Simulation summary

Au₃BiTe₄ (space group C2/m), using the Ag₃BiTe₄ cell parameters by hybrid DFT (HSE06) => theoretical Eg 0.00 eV
La2ZnHfO6 (space group R-3), on the lattice of La2ZnPtO6 by hybrid DFT (HSE06) => theoretical Eg 5.90 eV
MgCdZnTe₃ (space group Cm) by DSH+SOC => theoretical Eg 2.13 eV
Hf2PtS4Se2 (space group P3m1) by PBEsol+SOC => theoretical Eg 0.37 eV